Simulation summary

formula, case, theory, remark, result
"S-doped GaSb (F-43m, 6.25% of Sb sites substituted, 1.1×10²¹ cm⁻³)", "ordered doping with neutral centers, lattice parameters constrained to undoped r2SCAN+rVV10 values, excluding spin-orbit coupling", DFT-r2SCAN, the same calculation in HSE06 missed its lab check; the sampled k-points may miss some valleys, blue shift of the absorption edge of the undoped host at the same electron concentration in jellium 0.699 eV; optical effective mass m*_opt of the dopant-free host with as many extra electrons and a uniform neutralizing background 0.204 m_e; unscreened plasma frequency of the undoped host with the same number of electrons in a jellium background 2.73 eV
MgZnO2 (Pmc21) with Zr on 6.25% of the Mg sites (1.3×10²¹ cm⁻³), "ordered alloy, periodic array of neutral dopants, at the undoped r2SCAN lattice, no spin-orbit coupling", DFT-r2SCAN, the same calculation in HSE06 missed its lab check, "BM shift (undoped host, RBA, same electron density n) 1.588 eV; rigid-band electron optical effective mass of the undoped host at equal carrier density 0.601 m_e; unscreened plasmon energy of the undoped host at matched electron density in the rigid-band approximation (RBA) 2.46 eV"
crystalline GaAlAs2 (P-4m2) with 3.4×10²⁰ cm⁻³ of Zn impurities at 3.12% Ga-site occupancy, "non-SOC calculation, ordered alloy host at its undoped r2SCAN lattice constants, periodic neutral impurity array", DFT-r2SCAN, the same calculation in HSE06 missed its lab check, shift of the absorption edge to higher energy 0.148 eV; optical effective mass of holes m*_opt 0.482 m_e; plasma energy E_p without background dielectric screening 0.989 eV
MgZnO2 (Pmc21) with Ga on 6.25% of the Zn sites (1.3×10²¹ cm⁻³), "ordered alloy, periodic array of neutral dopants, at the undoped r2SCAN lattice, no spin-orbit coupling", LAK on r²SCAN geometries, the same calculation in HSE06 missed its lab check, "BM shift (undoped host, RBA, same electron density n) 1.094 eV; rigid-band electron optical effective mass of the undoped host at equal carrier density 0.505 m_e; unscreened plasmon energy of the undoped host at matched electron density in the rigid-band approximation (RBA) 1.90 eV"
InN (space group P63mc) doped with 2.0×10²¹ cm⁻³ Sn (6.25% of the In sublattice), "periodic charge-neutral doping, pristine r2SCAN lattice constants, SOC not included", DFT-r2SCAN, the same calculation in HSE06 missed its lab check, "BM shift (undoped host, RBA, same electron density n) 2.332 eV; rigid-band electron optical effective mass of the undoped host at equal carrier density 0.576 m_e; unscreened plasmon energy of the undoped host at matched electron density in the rigid-band approximation (RBA) 2.19 eV"
γ-InSe (R3m) with Si on 3.12% of the In sites (5.3×10²⁰ cm⁻³), "bulk layered crystal, periodic array of neutral dopants, site beside 3 Se and 1 In (in its layer's upper half, along z), at the undoped r2SCAN+rVV10 lattice, site symmetry 3m, no spin-orbit coupling", LAK on r²SCAN+rVV10 geometries, "the same calculation in HSE06 missed its lab check; another form is close in energy, and other methods may prefer it; the sampled k-points may miss some valleys", blue shift of the absorption edge of the undoped host at the same electron concentration in jellium 0.749 eV; optical effective mass m*_opt of the dopant-free host with as many extra electrons and a uniform neutralizing background 0.352 m_e; unscreened plasma frequency of the undoped host with the same number of electrons in a jellium background 1.44 eV
monoclinic β-Ga2O3 (C2/m) with 1.67% of the Ga atoms replaced by Ce (6.3×10²⁰ cm⁻³), "periodically repeated neutral dopants, site with 6 O neighbors, r2SCAN lattice constants of the pristine host, no SOC", DFT-r2SCAN, "the same calculation in HSE06 missed its lab check; dopant states pin the Fermi level, so the carrier count is an estimate", "BM shift (undoped host, RBA, same electron density n) 0.404 eV; rigid-band electron optical effective mass of the undoped host at equal carrier density 0.318 m_e; unscreened plasmon energy of the undoped host at matched electron density in the rigid-band approximation (RBA) 0.878 eV"
GaAlAs2 (P-4m2) with Si on 6.25% of the Ga sites (6.8×10²⁰ cm⁻³), "ordered alloy, periodic array of neutral dopants, at the undoped r2SCAN lattice, no spin-orbit coupling", LAK on r²SCAN geometries, the same calculation in HSE06 missed its lab check, "BM shift (undoped host, RBA, same electron density n) 0.254 eV; rigid-band electron optical effective mass of the undoped host at equal carrier density 0.354 m_e; unscreened plasmon energy of the undoped host at matched electron density in the rigid-band approximation (RBA) 1.63 eV"